formula; symmetry; case; method; volume per atom [Å3/atom]
TaNb₂Co₂Mo; Cmmm, No. 65; -; SG4; 14.6
K₂Ba₂BiSb; P4̄m2, No. 115; superlattice with 1/1 periodicity; PBEsol; 45.9
MnSnNi₁₀; C2/m, No. 12; -; PBEsol; 11.2
RbLiCdTe₂; I4̄m2, No. 119; -; PET-OMAD-S (machine-learned potential); 31.1